Computed values

[PBEsol+D3] Au2CuAgIn8 in I4/mmm (remark: doubtful: it includes the strain energy of another functional's geometry): energy of mixing from AuCuIn4 and AuAgIn4 in the P4/mmm structure = -1.276 meV/atom
[vdW-DF-cx] ZrTiV₂Si₂ in P4mm: density of states within about 0.2 eV of the Fermi level = 0.513 states/eV per atom
[hybrid DFT (HSE06)] RhPt5 in C2/m: volume = 14.9 Å³/atom
[TASK] rock-salt BaTe in Fm-3m: calculated band gap = 3.00 eV
[hybrid DFT (HSE06)] CsPdH3 in P63/mmc: energy of formation = -0.23 eV/atom
[DFT (PBEsol)] BaEu4La in P4/mmm (remark: without LO-TO splitting): top optical phonon = 93 cm-1
[r2SCAN+D3(BJ)] ZnHfO3 in R3c: hole mass (harmonic mean over directions) = 2.806 m_e
[DFT (PBEsol)] HfIr₂In in P4/mmm: elastic constant C13 = 176.8 GPa, elastic constant C33 = 344.7 GPa, elastic constant C44 = 93.40 GPa, Drude plasma energy (mean over directions) = 4.585 eV, Drude plasma energy (in the basal plane) = 2.422 eV, Drude plasma energy (along c) = 7.164 eV
[SevenNet-0 (machine-learned potential)] Hf₂NiAu in P4mm: volume = 18.0 Å³/atom
[hybrid DFT (HSE06)] potassium dichloroargentate(I) in R3̄m: calculated smallest direct gap = 5.269 eV
[DFT-LDA] HfZrN₂O in I4mm (remark: doubtful: it includes the strain energy of another functional's geometry): energy of formation = -2.50 eV/atom
[DFT (PBEsol)] In7P4Sb3 in R3m: energy of formation = -0.09 eV/atom